Simulation summary

SrBa2S3 (P-3m1)
functional: PBEsol
remark: without LO-TO splitting
highest zone-center phonon frequency: 245 cm-1